DFT results

RhCl(CO)2 + H → Rh(CO)2 + HCl reaction with all species adsorbed on Rh(111); rev-vdW-DF2 (remark: this method missed its lab check; no saddle, and the path may rise further); maximum energy along the proposed reaction path, relative to the separately adsorbed reactants: 1.71 eV
wurtzite GaN (P63mc), Ni on Ga's site, charge -1, spin 1, about C1 symmetry, nucleus: Ni with 4 N at 2.01 to 2.03 Å, part of the defect and with the most spin; PBEsol on HSE06 geometries (remark: transition-metal guests' couplings missed their lab check; much of the isotropic part may be the PAW potential's error; the orbital term is left out, and may be large); ⁶¹Ni isotropic hyperfine coupling constant a_iso: 36.9 MHz
Zr substituting for Ni at the Σ9 (221)[1-10] symmetric tilt grain boundary in CsCl-type NiAl, one solute atom per 0.74 nm²; RPBE (remark: not checked against measurements; a lower, rearranged form isn't counted); E_seg,min (from a substitutional site in bulk NiAl, negative if bound): -1.40 eV
buckhornite (Pb2BiAuTe2S3), r2SCAN-optimized geometry with lattice parameters a < c < b; LAK (remark: without dispersion, so weakly bound layers or chains may lie too far apart); ⟨vF⟩: 8.90 ×10⁵ m/s
the gas-phase dissociation WBr3⁻ → WBr2⁻ + Br; ωB97M-V//ωB97X-D3(BJ) (remark: not checked against measurements; a ground state's spin is unsure); dissociation energy at 0 K: 3.83 eV
a-In-Zn-O (cation ratio In:Zn = 1:3), Zn atom (bonded to 4 O; 3.86 Å from the defect) at interstitial H (charge -1; as a hydroxyl; nearest metals In at 2.3 Å, Zn at 2.4 Å, Zn at 2.6 Å, In at 2.7 Å and Zn at 2.7 Å); HSE06 on r2SCAN geometries (remark: such values missed their lab check; a learned potential made the glass; it may ionize in a larger cell; metals trap two of the electrons, and in HSE06 such forms are almost never as stable as charge +1); ⁶⁷Zn quadrupole coupling C_Q (eQV_zz/h): 10.8 MHz
CF2 adsorbed on Ge(100)-(2×1), with one OH and one H on each dimer, and every OH on the same side of the row, coverage 0.78 per nm², reacted: CHOF2 (with OH from the surface, on Ge); r2SCAN+rVV10 (remark: not checked against measurements; other products may be lower); E_ads for reactive adsorption from the gas phase (negative if exothermic): -2.67 eV
MoF6 on fluorinated m-HfO2(001) (7.6 bridging F/nm²), molecular adsorption, coverage 0.95 nm⁻²; HSE06-D3//r2SCAN+rVV10 (remark: not checked against measurements; partly dissociated, with a bond stretched by over 18%; one of several forms of this termination; the surface is metastable, as it has a lower form; at best metastable, as a reacted form is lower in r2SCAN+rVV10); Ead (negative values indicate attraction to the surface): -1.36 eV
Cu (Fm-3m), He trapped at a vacancy, He next to 12 Cu; r²SCAN; shortest He-Cu interatomic distance: 2.56 angstrom; He offset from the closest perfect-lattice Cu position (a vacancy): 0.00 angstrom
gas-phase reaction Ti(NEtMe)(OMe)3 → TiH(OMe)3 + MeN=CHMe; PBE0-D3(BJ); imaginary frequency of the transition state (absolute value): 183 cm⁻¹; internuclear distance of the partially broken C-H bond in the activated complex: 2.013 angstrom; internuclear distance of the partially broken Ti-N bond in the activated complex: 2.340 angstrom; Ti-H distance of the forming bond at the TS: 1.758 angstrom
single gas-phase pair of neutral N and Nb atoms, lowest-energy state found, zero impact parameter, as a function of c.m. collision energy; scalar-relativistic MP2 (remark: not checked against measurements; less sure, as one determinant describes the pair poorly); r_min at 100 eV: 0.820 angstrom
Ru–CF3C(O)CC(CF3)O bond cleavage in adsorbed Ru(CF3C(O)CC(CF3)O) on Ru(0001), with both fragments staying adsorbed; optB88-vdW//rev-vdW-DF2 (remark: this method puts whole depositions too far uphill); ΔE_rxn (species adsorbed separately): 0.11 eV
the Hf vacancy on Hf/Si-terminated C49 HfSi2(001), ideal cut; r²SCAN (remark: this method missed its lab check on pure metals' adatoms; its lowest form is Si vacancy plus Si on Hf's site; a lower path may exist; this ideal face wouldn't be stable in equilibrium); energy barrier to migration parallel to [100]: 2.34 eV; sum of formation and migration energies for diffusion along [100], stoichiometric composition at 300 °C: 2.75 eV; hopping barrier along [100] measured from the deepest metastable state on the hop path: 2.18 eV; energy difference ΔE (saddle point minus unreconstructed defect) for the [100] migration path: 2.14 eV
breaking of the Si-O bond in a cluster model of SiO2, Si(OH)3-OSi(OH)3, on reaction with F⁻ in the aqueous phase, associative attack at 1 molar etchant, with 3 more water molecules included explicitly; r2SCAN-D4/SMD//B3LYP-D4 (remark: this method missed its lab check); Gibbs free energy barrier at 25 °C (largest rise from the reactants or any preceding minimum): 57.6 kJ mol⁻¹; log10 of the pseudo-first-order Eyring rate constant per bond in s⁻¹ at 25 °C and 1 mol/L etchant: 2.7
InAs (F-43m) with Zn on 6.25% of the In sites (1.1×10²¹ cm⁻³), periodic array of neutral dopants, at the undoped r2SCAN+rVV10 lattice, no spin-orbit coupling; r²SCAN (remark: not checked against measurements); free-hole count per dopant: 1
a-InGaZnO4, O atom (bonded to 2 In, 1 Ga and 1 Zn; 3.65 Å from the defect) at an O vacancy holding one H (charge -1; as H on metal; the missing O was bonded to 1 In and 2 Ga; nearest metals Ga at 1.5 Å, Zn at 1.6 Å, Zn at 2.3 Å, Ga at 2.5 Å and Ga at 3.0 Å); LAK on r2SCAN geometries (remark: such values missed their lab check; a learned potential made the glass; metals trap two of the electrons, and in HSE06 such forms are almost never as stable as charge +1); NQCC C_Q for ¹⁷O: -1.19 MHz
bare (110) face of RuAl, Ru atom (bonded to 7 C, and to 2 Al of the surface) of intact adsorbed tricarbonyl(2,3-dimethylbutadiene)ruthenium, coverage 1.00 × 10¹⁴ cm⁻²; PBEsol ΔSCF on r2SCAN+rVV10 geometries (remark: not checked against measurements; at best metastable, as a reacted form is lower; less sure for a transition metal in a compound); core-level Ru 3d5/2 binding-energy shift (relative to Ru bonded to 7 C in gaseous Ru(dmbd)(CO)3, after adding the adsorbate-free surface's work function): -2.22 eV
a-In-Ga-Zn-O (In:Ga:Zn = 4:2:3) containing an H_i defect, averaged across samples; HSE06 (relaxed in HSE06) + transition-state theory with r2SCAN prefactors (remark: a learned potential made the glass; the activation energy is too high, to judge by measurements); trap-limited defect diffusivity at 100 °C as log10(D in cm²/s), EF at the CBM, trapping in charge state -1: -20.1; trap-limited defect diffusivity at 200 °C as log10(D in cm²/s), EF at the CBM, trapping in charge state -1: -15.9; trap-limited defect diffusivity at 300 °C as log10(D in cm²/s), EF at the CBM, trapping in charge state -1: -13.2; trap-limited defect diffusivity at 400 °C as log10(D in cm²/s), EF at the CBM, trapping in charge state -1: -11.4
F on O's site in amorphous Ga-Zn oxide (Ga:Zn = 2:1), at an O site originally bonded to Ga at 1.84 Å, Ga at 1.86 Å, Ga at 1.89 Å; r²SCAN (remark: a learned potential made the glass; not checked against measurements; one site in one model); reaction energy ΔE for V_O (charge 0) + ½F2 → filled site (charge +1) with EF at the conduction band minimum (negative if favourable): -4.21 eV; reaction energy ΔE for V_O (charge +2) + ½F2 → filled site (charge +1) with EF at the conduction band minimum (negative if favourable): -4.99 eV
MoO3(C6H4NO2)(OH)²⁻ ion in water solution, octahedral, singlet, ligand bound by 1 carboxyl O and 1 ring N; ligand, in any protonation state: picolinate; ωB97M-V/SMD//B3LYP-D4 with 12 explicit outer waters; net IAO charge on the outer-sphere waters: -0.54 e
H3PO4-assisted hydrolysis of the B-O bond in BF2-OSi(OH)3 (a borosilicate glass cluster model) in aqueous solution, associative attack at 1 molar etchant, with 3 more water molecules included explicitly; ωB97M-V/C-PCM//B3LYP-D4 (remark: this method missed its lab check); ΔG‡(25 °C, largest rise from reactants or any earlier minimum, incl. off-path): 33.6 kJ mol⁻¹; log10 of the pseudo-first-order Eyring rate constant per bond in s⁻¹ at 25 °C and 1 mol/L etchant: 6.9
reaction Mo(CH2CHCH2)Cp(CO)2* + H* → MoCp(CO)2* + CH3CHCH2* on Mo(110) precovered with 11.4 H per nm², slab area 1.75 × 10⁻¹⁴ cm² per cell; optB88-vdW//rev-vdW-DF2 (remark: the same calculation in rev-vdW-DF2 missed its lab check on clean surfaces' barriers; an adsorbed state may be short-lived; the path may rise further; only an estimate, as no saddle converged); Ea relative to separately adsorbed reactants: 2.39 eV
bare TiSi2 (C54) (001), reaction Ru(EtCp)(NC4H4) → C11H12NRu* + H* (by C-H scission; Ru(EtCp)(NC4H4) = (ethylcyclopentadienyl)(pyrrolyl)ruthenium), 1.57 nm² of surface per supercell; optB88-vdW//r2SCAN+rVV10 (remark: r2SCAN+rVV10 missed its lab check on barriers; its electronic state is in doubt; the adsorbed molecule has a nearly broken bond; the slab has a lower form); ETS − EIS, with the adsorbed state as initial state (IS): 1.00 eV
bixbyite indium sesquioxide (Ia-3), Ru in an interstitial position; HSE06 (remark: a lower state may be missing; less sure for a partly filled d or f shell; the host's gap may be too narrow; this method missed its lab check); transition level (4+/3+) above Ev: 0.80 eV; transition level (4+/3+) below Ec: 1.80 eV; triple donor level (3+/2+) above Ev: 1.55 eV; triple donor level (3+/2+) below Ec: 1.05 eV